AlB2-type NbB2 in P6/mmm / WC / mean atomic volume: 9.1 Å3/atom
tetragonal SnGeSe2 in P4/mmm, #123 / rVV10 / C44: 21.51 GPa / Poisson's ratio (Voigt–Reuss–Hill average): 0.238 / polycrystalline longitudinal sound velocity: 4.171 km/s / aggregate shear-wave velocity VS: 2.445 km/s / elastic Debye temperature θD: 271.1 K
trigonal BeZn2Se2Te in P3m1, #156 / GGA-PBEsol / lattice parameter along the a axis: 3.984 Å / cell parameter along the c axis: 9.735 Å / ρ: 5.279 g/cm^3 / mean nearest-neighbor separation: 2.364 Å
Ta3WSi3 in R3m / GGA-PBEsol / mean atomic volume: 16.6 Å3/atom